First-principles data

[PET-MAD-S 1.6+D3(BJ) (machine-learned potential)] SnTiS4 (P3m1) (remark: without LO-TO splitting): highest zone-center phonon frequency = 386 cm⁻¹
[LAK] ZrTe5, atomically thin sheet (remark: doubtful: it includes the strain energy of another functional's geometry): formation energy = -0.43 eV per atom